Calculations on orthorhombic Ru3TaO8 [Cmmm] with GFN1-xTB (tight binding) (remark: doubtful: it relaxed to a cell whose proportions differ from the given one's by over 8%) yield a lowest optical phonon frequency at Γ (imaginary shown as negative) of 64.39 1/cm. Calculations on rhombohedral Cd6Se5Te [R3] (+3% uniaxial deformation along [0001]) with GGA-PBEsol yield a direction-averaged hole mass mh (harmonic mean) of 0.136 m0, an energy difference ΔE with respect to the unstrained lattice of 4.640 meV/atom and a uniaxial stress σ (positive in tension) of 1.824 GPa.